Crystal	Symmetry	System	Method	Result
SrAgTeF	P4/nmm, tetragonal	in the BaAgTeF lattice	DFT-PBEsol	average distance from each atom to its closest neighbor 2.733 Å; ⟨d⟩ from the Sr site to its 4 NNs 2.573 Å
CaSe	Fm-3m	on the lattice of CaS	DFT-PBEsol	average distance from each atom to its closest neighbor 2.816 Å; ⟨d⟩ from the Se site to its 6 NNs 2.816 Å
NbTaMo	I4mm, tetragonal	in the NbWMo lattice	DFT-PBEsol	average distance from each atom to its closest neighbor 2.724 Å; ⟨d⟩ from the Ta site to its 8 NNs 2.773 Å
rock-salt LaS	-	(001)-plane biaxial strain: +3%, cell clamped out of plane	DFT-PBEsol	average distance from each atom to its closest neighbor 2.903 Å; minimum distance from S to its nearest neighbors 2.903 Å; maximum first-shell bond length around sulfur 2.990 Å
layered LiRhO₂	-	+1.6% strain along [11-20], no Poisson relaxation	DFT-PBEsol	average distance from each atom to its closest neighbor 2.084 Å; minimum distance from Rh to its nearest neighbors 2.057 Å; maximum first-shell bond length around rhodium 2.060 Å
LaGaO₃	R-3c, rhombohedral	in the LaAlO₃ lattice	DFT (r2SCAN)	average distance from each atom to its closest neighbor 2.011 Å; ⟨d⟩ from the Ga site to its 6 NNs 1.917 Å
TaMo3	P4/mmm	on the lattice of WMo3	DFT-PBEsol	average distance from each atom to its closest neighbor 2.706 Å; ⟨d⟩ from the Ta site to its 8 NNs 2.735 Å
KTaO3	Pm-3m	+2.4% biaxial strain in the (001) plane, other dimensions held	DFT (r2SCAN)	average distance from each atom to its closest neighbor 2.189 Å; minimum distance from Ta to its nearest neighbors 1.998 Å; maximum first-shell bond length around tantalum 2.046 Å
Hf2Cd	I4/mmm	on the lattice of Hf2Cu	DFT-PBEsol	average distance from each atom to its closest neighbor 2.866 Å; ⟨d⟩ from the Cd site to its 12 NNs 2.957 Å
WTaNb₂C₄	P4/mmm, tetragonal	in the HfTaNb₂C₄ lattice	DFT-PBEsol	average distance from each atom to its closest neighbor 2.241 Å; ⟨d⟩ from the W site to its 6 NNs 2.241 Å
AlN	-	-2.25% strain along [11-20], no Poisson relaxation	DFT-PBEsol	average distance from each atom to its closest neighbor 1.875 Å; minimum distance from N to its nearest neighbors 1.875 Å; maximum first-shell bond length around nitrogen 1.894 Å
InGaN₂	I-42d, tetragonal	in the YGaN₂ lattice	DFT-PBEsol	average distance from each atom to its closest neighbor 2.059 Å; ⟨d⟩ from the In site to its 4 NNs 2.251 Å
antifluorite Na2S	Fm-3m	+3% biaxial strain in the (110) plane, other dimensions held	DFT-PBEsol	average distance from each atom to its closest neighbor 2.848 Å; minimum distance from S to its nearest neighbors 2.848 Å; maximum first-shell bond length around sulfur 2.891 Å
gamma-TiAl	-	+2% strain along [110], no Poisson relaxation	DFT-PBEsol	average distance from each atom to its closest neighbor 2.822 Å; minimum distance from Al to its nearest neighbors 2.822 Å; maximum first-shell bond length around aluminum 2.854 Å
CrB-type NbB	-	applied [010]–[001] shear of +1.12%	DFT-PBEsol	average distance from each atom to its closest neighbor 2.129 Å; minimum distance from B to its nearest neighbors 1.866 Å; maximum first-shell bond length around boron 1.888 Å
NaTiSe₂	R-3m, rhombohedral	in the NaTiS₂ lattice	DFT-PBEsol	average distance from each atom to its closest neighbor 2.564 Å; ⟨d⟩ from the Se site to its 3 NNs 2.512 Å